{"formula": "orthorhombic NbO4Ru", "sg": "Cmmm, no. 65", "xc": "r2SCAN", "remark": "doubtful: it includes the strain energy of another functional's geometry", "formation energy [eV/atom]": -2.08}
{"formula": "monoclinic NbO5Ta", "sg": "P21/m, no. 11", "xc": "r2SCAN", "formation energy [eV/atom]": -3.02}
{"formula": "Ni3Zn3Pb2", "sg": "Pmm2", "xc": "rSCAN", "remark": "doubtful: it includes the strain energy of another functional's geometry", "formation energy [eV/atom]": 0.10}
{"formula": "hexagonal GaHf2Zr3", "sg": "P-6m2, no. 187", "xc": "PBEsol", "formation energy [eV/atom]": -0.11}
{"formula": "AlGaP2S8", "sg": "C2", "xc": "LDA", "remark": "doubtful: it includes the strain energy of another functional's geometry", "formation energy [eV/atom]": -0.67}
{"formula": "orthorhombic O6SnSr2Zr", "sg": "Amm2, no. 38", "xc": "BLYP", "remark": "doubtful", "formation energy [eV/atom]": -2.86}
{"formula": "B2 AlTi", "xc": "AM05", "formation energy [eV/atom]": -0.28, "measured": "AlTi (P4/mmm): formation enthalpy -17.4 kcal/mol (298 K)"}
{"formula": "cubic CGaMg3", "sg": "Pm-3m, no. 221", "xc": "PBE", "formation energy [eV/atom]": 0.11}
{"formula": "rhombohedral Ir8Nb2TaTi", "sg": "R3m, no. 160", "xc": "r2SCAN+rVV10", "remark": "doubtful: it includes the strain energy of another functional's geometry", "formation energy [eV/atom]": -0.29}
{"formula": "orthorhombic Si4W3Zr", "sg": "Pmm2, no. 25", "xc": "LDA", "remark": "doubtful: it includes the strain energy of another functional's geometry", "formation energy [eV/atom]": -0.18}
{"formula": "ZrTiBr3Cl3", "sg": "P31m", "xc": "PBE+D3(BJ)", "formation energy [eV/atom]": -1.67}
{"formula": "TaNb3C3", "sg": "R3m", "xc": "PBEsol", "remark": "doubtful: it includes the strain energy of another functional's geometry", "formation energy [eV/atom]": -0.64}